First-principles data

Formula & Symmetry & Case & Theory & Atomic volume [Å³/atom] \\
\hline
InSbNi2O6 & R3 & -2% biaxial strain in the (0001) plane & PET-OMat-S+D3(BJ) (machine-learned potential) & 11.0 \\